Calculated properties

Task: estimate the PBEsol on HSE06 geometries result for the point defect Ru_Ge in diamond-cubic Ge (space group No. 227) (at the measured lattice, charge -1, spin 1/2, about C3v symmetry, nucleus: Ge with 4 Ge at 2.44 to 2.45 Å, 8.08 Å from the atom with the most spin, mean of 3 alike) (remark: sensitive to the k-mesh; the isotropic part lacks core polarization).
Answer: isotropic ⁷³Ge hyperfine coupling a -7.47 MHz and axial ⁷³Ge hyperfine coupling b (A∥ = a + 2b) -0.20 MHz